## amorphous HfO2 with 6.7 OH per nm², diethylzinc adsorbed on a full inhibitor layer of aniline (bound by aniline + OH* → C6H6N* + H2O; 4.2 per nm²), 1.19 nm² cell
transition-state theory on HSE06-D3(BJ)//r2SCAN+rVV10 results
remark: not checked against measurements; one patch of a glass that a learned potential made; with estimated vibrations
Arrhenius E_des for intact molecular desorption at 250 °C: 0.51 eV
log10 of the molecular desorption rate constant in s⁻¹ at 150 °C: 10.9
log10 of the molecular desorption rate constant in s⁻¹ at 250 °C: 12.1
log10 of the molecular desorption rate constant in s⁻¹ at 350 °C: 12.9

## amorphous SiO2 with 4.1 OH/nm², HfCl4 adsorbed on a full inhibitor layer of phenylphosphonic acid (bound by PhPO3H2 + OH* → PC6H6O3* + H2O; 3.4 per nm²), less one molecule per cell,, lateral cell area: 1.45 nm²
transition-state theory on ωB97M-V//r2SCAN+rVV10 results
remark: not checked against measurements; one patch of a glass that a learned potential made; the slab has a lower form; with estimated vibrations
Arrhenius E_des for intact molecular desorption at 250 °C: 2.01 eV
log10 of the molecular desorption rate constant in s⁻¹ at 150 °C: -5.9
log10 of the molecular desorption rate constant in s⁻¹ at 250 °C: -1.3
log10 of the molecular desorption rate constant in s⁻¹ at 350 °C: 1.8

## clean Ru(0001) surface, bis(acetylacetonato)dicarbonylruthenium adsorbed on a full inhibitor layer of bis(dimethylamino)dimethylsilane (bound by SiMe2(NMe2)2 → SiC6H17N2* + ½ H2; 1.9 per nm²), lateral cell area: 1.57 nm²
transition-state theory on r2SCAN+rVV10 results
remark: not checked against measurements; with estimated vibrations
Arrhenius E_des for intact molecular desorption at 250 °C: 0.66 eV
log10(ν_des / s⁻¹) for desorption of the intact molecule at 250 °C: 18.7
log10 of the molecular desorption rate constant in s⁻¹ at 150 °C: 10.8
log10 of the molecular desorption rate constant in s⁻¹ at 250 °C: 12.3

## clean Cu(111) surface, tricarbonyl(trimethylenemethane)ruthenium adsorbed on a full inhibitor layer of butyl(dimethylamino)dimethylsilane (bound by SiMe2(nBu)(NMe2) → SiC8H20N* + ½ H2; 1.3 per nm²), lateral cell area: 1.48 nm²
transition-state theory on optB88-vdW//r2SCAN+rVV10 results
remark: not checked against measurements; with estimated vibrations
Arrhenius E_des for intact molecular desorption at 250 °C: 0.73 eV
log10 of the molecular desorption rate constant in s⁻¹ at 150 °C: 8.9
log10 of the molecular desorption rate constant in s⁻¹ at 250 °C: 10.5
log10 of the molecular desorption rate constant in s⁻¹ at 350 °C: 11.6